Task: estimate the HSE result for a pair made of O substituting for C and P substituting for Si in 4H-silicon carbide (4H polytype, charge +2, spin 1/2, on the hexagonal site of C and the quasi-cubic site of Si, about Cs symmetry, nucleus: C with 1 P at 1.78 Å and 3 Si at 1.91 to 1.93 Å, 1.78 Å from the atom with the most spin, mean of 3 alike).
Answer: isotropic HFCC for ¹³C 6.94 MHz, anisotropic ¹³C HFC A_aniso (A∥ = A_iso + 2A_aniso) 6.64 MHz, atomic spin population (Voronoi partitioning) 0.060 electrons, s-projected spin magnetization within the atom's PAW sphere 0.002 electrons and l = 1 component of the spin population in the atom's PAW sphere 0.026 electrons